Q: What does r²SCAN+SOC give for V3W(110) (space group Fm-3m) (6.4 Å thick film)?
A: The work function Φ is 4.9 eV.

Q: What does DFT-PBEsol give for the Al_Ga defect (site 3 of 4) in InGa4N5 (space group Cm) (1 out of 12)?
A: The energy of substitution is -1.7 eV.

Q: What does DFT-PBEsol give for the neutral V_Ag defect in Ba2SrAg6 (space group P-31m) (supercell size: 27 atoms)?
A: The DOS near EF (about ±0.4 eV) is 0.426 states/eV per atom.

Q: What does r²SCAN+rVV10 give for a two-dimensional (2D) nanosheet of NiCO5 (space group P1) (N = 2 layers) (remark: doubtful: the run may have ended in a false, metastable or unconverged electronic or spin state)?
A: The work function Φ is 5.7 eV.

Task: estimate the PET-OMAD-S (machine-learned potential) result for Zr substituting for Ti (site 2 of 3) in SrPb2Ti3O9 (space group Pm) (1 in 6).
Answer: energy of substitution -0.6 eV

Q: What does DFT-HSE06 give for the Zn_Al defect (site 4 of 6) in Al3AsSb2 (space group Pm) (1 out of 12)?
A: The calculated largest Eg near the Fermi energy is 1.258 eV and the calculated HOMO-LUMO gap is 0.000 eV.

Task: estimate the DFT-PBEsol result for the (100) surface of MgCd4O5 (space group I-4) (3.9 Å film).
Answer: electron affinity χ 5.0 eV

Task: estimate the rVV10 result for the Ge_Te defect in skippenite (Bi2Se2Te) (space group R-3m) (1 out of 7).
Answer: energy of substitution 2.1 eV

Q: What does DFT-r2SCAN give for the Sn_Si defect in A15 trimolybdenum silicide (space group Pm-3n) (1 out of 8)?
A: The a is 4.913 Å, the mean dopant-site bond length (CN = 12) is 2.814 Å and the per-atom volume change ΔV/V0 is 1.713 %.

Task: estimate the DFT-PBEsol result for the Te_Se defect in Cs2NbSeCl5 (space group I4mm) (1 out of 4).
Answer: energy of substitution 0.9 eV

Q: What does DFT-PBEsol give for Nb8Ni (space group I4/mmm)?
A: The B0 is 188 GPa.

Q: What does OFR2 give for V12AlSn3 (space group Fm-3) (remark: doubtful: it includes the strain energy of another functional's geometry)?
A: The formation energy from the elements is -0.1 eV/atom.

Task: estimate the PET-MAD-S 1.6 (machine-learned potential) result for the neutral V_Y defect in Ba3YSb3 (space group C2/c) (28 atoms per supercell, pure elements as reference).
Answer: E_f 4.2 eV

Task: estimate the DFT-r2SCAN result for Nb8In(110) (space group I4/mmm) (20.8 Å thick film).
Answer: surface formation energy 2.6 J m⁻²

Task: estimate the DFT (LDA) result for the neutral Y_Sc defect in Y3Sc2 (space group R-3m) (supercell size: 35 atoms).
Answer: DOS near EF (about ±0.4 eV) 1.705 states/eV per atom

Q: What does DFT-r2SCAN give for the Fe_V defect in a sheet of TiV2Se6 (1 out of 6) (remark: doubtful)?
A: The DOS near EF (about ±0.4 eV) is 0.328 states/eV per atom, the near-EF spin polarization is 43.02 %, the total spin magnetic moment of the cell is 4.036 μ_B and the largest atomic spin magnetic moment is 1.480 μ_B.

Q: What does DFT-HSE06 give for NbW4Mo(110) (space group Amm2) (7.8 Å thick film)?
A: The calculated band gap is 0.0 eV.

Q: What does BEEF-vdW give for InGa3Te10 (space group Cm) (remark: doubtful: it includes the strain energy of another functional's geometry)?
A: The formation energy from the elements is -0.2 eV/atom.

Q: What does DFT-HSE06 give for the Si_Al defect in NbPd2Al (space group P4/mmm) (1 out of 8)?
A: The energy of substitution is 0.9 eV.

Task: estimate the DFT-r2SCAN result for CaHfN2(10-10) (space group R-3m) (9.4 Å thick film).
Answer: surface formation energy 3.3 J m⁻²

Task: estimate the HSE12s result for BaZn2Al(11-20) (space group R-3m) (8.8 Å thick film).
Answer: DOS near EF (about ±0.2 eV) 0.570 states/eV per atom

Task: estimate the r²SCAN+D3(BJ)-ATM result for a neutral N vacancy (next to 3 Sc and 3 Y) in Y2Sc5InN8 (space group C2/m) (32-atom cell, from the pure elements).
Answer: E_f 4.2 eV

Task: estimate the DFT-r2SCAN result for the W_Pt defect (site 2 of 2) in FePt3 (space group P4/mmm) (1 out of 24) (remark: doubtful: it includes the strain energy of another functional's geometry).
Answer: energy of substitution 0.1 eV

Task: estimate the DFT-PBEsol result for the O_F defect in PtAgF6 (space group P-31c) (8.33% O-doped).
Answer: DOS near EF (about ±0.4 eV) 0.697 states/eV per atom